Calculated properties

one Li atom on suspended single-layer 1H-TaS2 with one O substituting for S on the upper side, adsorption minimum, atom coming from beneath the sheet; rev-vdW-DF2 (remark: the same calculation in r2SCAN+rVV10 missed its lab check); height above the sheet's mid-plane -3.05 Å
Bi single atom + 21.8° 5/7 tilt GB (B-B bonds) in free-standing h-BN monolayer, adsorption minimum, atom coming from beneath the sheet; r²SCAN+rVV10 (remark: this method missed its lab check); height above the sheet's mid-plane -3.09 Å
one Cr atom on free-standing monolayer 1H-MoS2 with two neighbouring S vacancies in the upper face, at the transition state for passing through; r²SCAN+rVV10; height above the sheet's mid-plane 0.45 Å; Bader charge of Cr 0.67 e; Hirshfeld moment of Cr 1.79 μB; net spin moment 2 μB; shortest Cr-Mo distance 2.22 Å; shortest Cr-S distance 2.31 Å
Ta single atom + 21.8° 5/7 tilt GB (N-N bonds) in free-standing h-BN monolayer, relaxed adsorption geometry, approach from above; r²SCAN+rVV10 (remark: this method missed its lab check); height above the sheet's mid-plane 1.92 Å
one W atom on free-standing monolayer 1H-WS2 with two neighbouring S vacancies in the upper face, at the transition state for passing through; r²SCAN+rVV10; height above the sheet's mid-plane 0.39 Å; Bader charge of W 0.87 e; Hirshfeld moment of W 0.06 μB; net spin moment 0 μB; shortest W-S distance 2.38 Å; shortest W-W distance 2.43 Å
one Mo atom on a substrate-free 1H-WSe2 single layer with an isolated Se vacancy in the upper atomic plane of Se, at the saddle point for penetration through the sheet; r²SCAN+rVV10 (remark: the top is a crossing of two electronic states); height above the sheet's mid-plane -2.30 Å; Bader charge of Mo 0.73 e; Hirshfeld moment of Mo 2.10 μB; net spin moment 2 μB; shortest Mo-Se distance 2.33 Å; shortest Mo-W distance 2.54 Å
one W atom on a substrate-free 1H-NbS2 single layer with an isolated S vacancy in the upper atomic plane of S, at its most stable site; rev-vdW-DF2 (remark: a lower state that displaces an atom of the sheet isn't counted); height above the sheet's mid-plane 1.26 Å; Bader charge of W 0.67 e; Hirshfeld moment of W 0.17 μB; net spin moment 0.35 μB; shortest W-S distance 2.38 Å; shortest W-Nb distance 2.56 Å
one Rh atom on suspended single-layer 1H-TaS2 with one O substituting for S on the upper side, adsorption minimum, atom coming from beneath the sheet; rev-vdW-DF2 (remark: the same calculation in r2SCAN+rVV10 missed its lab check); height above the sheet's mid-plane -1.78 Å
Zn single atom + 21.8° 5/7 tilt GB (N-N bonds) in free-standing h-BN monolayer, relaxed adsorption geometry, approach from above; r²SCAN+rVV10 (remark: this method missed its lab check); height above the sheet's mid-plane 3.05 Å
one Cu atom on suspended single-layer 1H-WS2 with a vacancy cluster of one W plus three nearest-neighbour S atoms, cut from the top face, adsorption minimum, atom coming from beneath the sheet; r²SCAN+rVV10 (remark: this method missed its lab check); height above the sheet's mid-plane -0.30 Å
isolated Zn atom on substrate-free 1H-WS2 single layer with a same-side S vacancy pair on nearest-neighbour sites of the upper face, adsorption minimum, atom coming from beneath the sheet; r²SCAN+rVV10 (remark: this method missed its lab check); height above the sheet's mid-plane -4.37 Å
single Y atom on S-deficient freestanding monolayer 1T-SnS2, one S atom removed from the top surface, at its most stable site; r²SCAN+rVV10; height above the sheet's mid-plane 0.27 Å; Bader charge of Y 1.97 e; Hirshfeld moment of Y 0.03 μB; net spin moment 1 μB; shortest Y-S distance 2.67 Å; shortest Y-Sn distance 3.33 Å
single Cu adatom on a free-standing h-BN monolayer containing a single N vacancy, relaxed adsorption geometry, approach from above; r²SCAN+rVV10 (remark: this method missed its lab check); height above the sheet's mid-plane 1.64 Å
isolated V atom on substrate-free 1H-MoS2 single layer with a same-side S vacancy pair on nearest-neighbour sites of the upper face, at the saddle point for penetration through the sheet; r²SCAN+rVV10; height above the sheet's mid-plane 0.56 Å; Bader charge of V 0.89 e; Hirshfeld moment of V 0.07 μB; net spin moment 1 μB; shortest V-Mo distance 2.15 Å; shortest V-S distance 2.36 Å
one Li atom on free-standing monolayer 1T-SnS2 with one S vacancy in the upper face, where it lands from below; r²SCAN+rVV10 (remark: this method missed its lab check); height above the sheet's mid-plane -2.91 Å
one Rh atom on free-standing monolayer h-BN with a Stone-Wales defect, where it lands from above; r²SCAN+rVV10 (remark: this method missed its lab check; the atom heals the defect); height above the sheet's mid-plane 1.73 Å